InNbO4 in P2/c was studied in HSE06, where its theoretical electronic band gap equals 4.8 eV.
Within phonons alone in r2SCAN, at 300 K, Sc3BSb in Pm-3m, cubic is found to have an electronic mean free path ℓ at room temperature calculated with r²SCAN of 5.7 nm.
Within r2SCAN, WNbKO6 in P1, triclinic (remark: without LO-TO splitting) is found to have an ω_max(Γ) of 973 cm^-1.
Within r2SCAN, SnPtTh in Pnma, orthorhombic is found to have a theoretical electronic band gap of 0.0 eV.
Within r2SCAN, β-NaFeO2-type cadmium germanium nitride is found to have a clamped-ion permittivity ε_∞ computed with the r2SCAN functional of 6.11.
Rb3Nb3O6(BO3)2 in P31m was studied in PBEsol, where its minimum principal converse piezoelectric coefficient d with the field along the polar axis equals -7.3 pC/N, its maximum thickness-shear electromechanical coupling coefficient k² equals 28.7 %, its maximum effective transverse piezoelectric coefficient e31,f equals 2.52 C/m2 and its maximum energy harvesting figure of merit e31,f²/ε equals 20.7 GPa.
Within r2SCAN, Sn2BeTa6 in P-62m, hexagonal is found to have a mass density of 13.71 g/cc, a formation energy with respect to competing phases of 13 meV atom⁻¹, a cohesion energy of 6.50 eV/atom and an electronic density of states at the Fermi level N(E_F) of 0.29 per eV per atom.
Co2NbSi2 in I4/mmm, tetragonal was studied in r2SCAN, where its enthalpy of formation equals -0.5 eV/atom.
Within HSE06, dimercury sulfate in C2/c, monoclinic is found to have a theoretical electronic band gap of 3.6 eV.
TlBiI4O12 in P21212, orthorhombic was studied in r2SCAN+rVV10, where its enthalpy of formation equals -0.6 eV/atom.
Within r2SCAN, radium carbonate in P63mc, hexagonal is found to have a highest zone-centre vibrational wavenumber excluding the longitudinal-optical (LO) shift of 1437 cm^-1, a frequency of the most intense Raman mode in the 120–400 cm⁻¹ range of 135 cm^-1, a dS/dΩ of the strongest Raman line within 120–400 cm⁻¹ of 87.4 10⁻⁹ per cm and steradian, a combined scattering efficiency of all Raman peaks from 120 to 400 cm⁻¹ (longitudinal optical phonons omitted) of 156.2 10⁻⁹ per cm and steradian and an area of the most intense Raman band in the 120–400 cm⁻¹ range as a percentage of the full-spectrum area of 41 %.
Within r2SCAN, Bi3Zr5P in P63/mcm, hexagonal is found to have a total magnetic moment per atom of 0.0 μ_B/atom.
α-ZrNI in Pmmn was studied in DD-r2SCANH with spin-orbit coupling, where its theoretical electronic band gap equals 2.5 eV.
Within r2SCAN, Be4CuSc in P6/mmm, hexagonal is found to have a total magnetic moment per atom of 0.0 μ_B/atom.
Within r2SCAN+rVV10, Pd2RbAs2 in Pnma, orthorhombic is found to have a total magnetic moment per atom of 0.0 μ_B/atom.
ThNi5 in P6/mmm was studied in r2SCAN, where its total magnetic moment per atom equals 0.2 μ_B/atom.
GeH2·NH3·H2O in P21/c, monoclinic was studied in r2SCAN+rVV10, where its mass density equals 1.90 g/cc, its formation energy with respect to competing phases equals 44 meV atom⁻¹ and its cohesion energy equals 3.24 eV/atom.
Within r2SCAN, NKN in R3, rhombohedral is found to have a highest zone-centre vibrational wavenumber excluding the longitudinal-optical (LO) shift of 921 cm^-1, a frequency of the most intense Raman mode in the 120–400 cm⁻¹ range of 227 cm^-1, a dS/dΩ of the strongest Raman line within 120–400 cm⁻¹ of 2791.7 10⁻⁹ per cm and steradian, a combined scattering efficiency of all Raman peaks from 120 to 400 cm⁻¹ (longitudinal optical phonons omitted) of 6078.3 10⁻⁹ per cm and steradian and an area of the most intense Raman band in the 120–400 cm⁻¹ range as a percentage of the full-spectrum area of 31 %.
Within r2SCAN, cubic Laves phase Au2Na is found to have a phonon-limited resistivity at room temperature along the most conductive direction (r2SCAN) of 10.88 μΩ·cm, a maximum-to-minimum directional resistivity ratio from the r²SCAN functional of 1, a phonon-limited resistivity at 77 K from the Ziman formula (r2SCAN) of 2.44 μΩ·cm, a r2SCAN phonon-limited TCR at room temperature of 0.34 % per K, a Drude relaxation time at room temperature (r2SCAN) of 13.3 fs and a ħω_p (r²SCAN) of 5.81 eV.
Within r2SCAN+U, MgNiTi2O6 in R3 is found to have a theoretical direct gap E_g^dir of 3.53 eV.
Hg2CaB6O12 in P-1, triclinic was studied in HSE06, where its enthalpy of formation equals -2.2 eV/atom.
SnNaAs in P63mc, hexagonal was studied in r2SCAN, where its mass density equals 4.38 g/cc, its formation energy with respect to competing phases equals -26 meV atom⁻¹ and its cohesion energy equals 2.82 eV/atom.
BiAuSr in P63mc, hexagonal was studied in r2SCAN, where its total magnetic moment per atom equals 0.0 μ_B/atom.
NiLaAsH in P3m1, trigonal was studied in r2SCAN, where its total magnetic moment per atom equals 0.0 μ_B/atom.